First-principles data

Compound	System	Functional	Remark	Result
dissociation step cyclo[CH(SiCl2)CHCHCHCH]_ads → Cp_ads + SiCl2_ads on a tetragonal MoSi2(112) slab terminated by Si	-	r2SCAN+rVV10//rev-vdW-DF2	not checked against measurements; the surface itself rearranges	energy change of the surface reaction, each species adsorbed on its own 0.61 eV
SiCl3CH3_ad → SiCl2CH3_ad + Cl_ad on TiSi2(021) (C49 phase, Si termination, axes b > c > a)	-	optB88-vdW//rev-vdW-DF2	not checked against measurements	energy change of the surface reaction, each species adsorbed on its own -1.00 eV
*CH3C(C)CH2 → *CH3C(C)CH + *H on Al3Ti(110) (Al-terminated)	-	r2SCAN+rVV10//rev-vdW-DF2	not checked against measurements	energy change of the surface reaction, each species adsorbed on its own 0.07 eV
hydroxylated m-ZrO2(-111), bridging OH coverage 4.5 nm⁻²	reaction [C4H8O]H* + Hf(NMe2)4 → [C4H8O]Hf(NMe2)3* + HNMe2 (Hf(NMe2)4 = tetrakis(dimethylamido)hafnium) at a full inhibitor layer of butanal (bound by butanal + H* → C4H9O*; 3.0 per nm²), less one molecule per cell,, 1.33 nm² periodic slab model	rev-vdW-DF2//r2SCAN+rVV10	not checked against measurements; the separated products may be too high	reaction energy from the separated reactants to the separated products -0.96 eV
formation of MoNF2* and H* from Mo(NH)F2* on the Mo/N-terminated β-Mo2N(001) slab	-	r2SCAN+rVV10//rev-vdW-DF2	this method puts whole depositions too far uphill	energy change of the surface reaction, each species adsorbed on its own 0.10 eV
reaction AlH2(Me-amd)* → AlH2* + Me-amd* on Al-terminated θ-CuAl2(001)	Me-amd: N,N'-dimethylacetamidinate	r2SCAN+rVV10//rev-vdW-DF2	this method puts whole depositions too far uphill	energy change of the surface reaction, each species adsorbed on its own 0.37 eV
Si3H8* dissociation to SiH3SiH2SiH2* + H* over the Ru/Si-terminated CsCl-type RuSi(110) slab	-	optB88-vdW//rev-vdW-DF2	not checked against measurements; an adsorbate has partly split	energy change of the surface reaction, each species adsorbed on its own 0.16 eV
clean tungsten (110) surface	reaction Mo(CO)6 → Mo(CO)5* + CO* at a full inhibitor layer of trimethoxy(propyl)silane (bound by Si(nPr)(OMe)3 → SiC5H13O2* + CH2O* + ½ H2; 2.0 per nm²), less one molecule per cell,, 1.48 nm² periodic slab model	r2SCAN+rVV10	not checked against measurements; the reference layer relaxed to a lower form	reaction energy from the separated reactants to the adsorbed products -5.20 eV